{"formula": "wurtzite gallium nitride", "case": "pair made of a Si substitutional on Ga and the F interstitial, charge 0, Cs symmetry, local vibrational mode: the 9th highest of 10 found about its light atoms, in a phonon gap", "xc": "DFT (r2SCAN)", "remark": "further local modes may be missing", "fraction of the mode's kinetic energy on a Ga atom 2.02 Å from the defect's F atom": 0.05, "proportion of the vibrational mode's kinetic energy carried by an N neighbour 1.83 Å away from the Si of the defect (lesser share of 2 such neighbours)": 0.04, "modal KE fraction (N neighbour, 1.85 Å from defect Si)": 0.03, "tilt of the defect F atom's oscillation direction away from the c-axis [degrees]": 66}